Simulation summary

Mg2Y2Pd8Sn3Pb in No. 8 / r2SCAN / mean distance from Sn to its 14 nearest neighbours 3.057 Å / mean distance from Pb to its 14 nearest neighbours 3.121 Å
Fe10SnPb in No. 12 / PBEsol / mean distance from Sn to its 14 nearest neighbours 2.721 Å / mean distance from Pb to its 14 nearest neighbours 2.737 Å
Fe10SnSi in C2/m / PBEsol / mean distance from Sn to its 14 nearest neighbours 2.658 Å / mean distance from Si to its 14 nearest neighbours 2.632 Å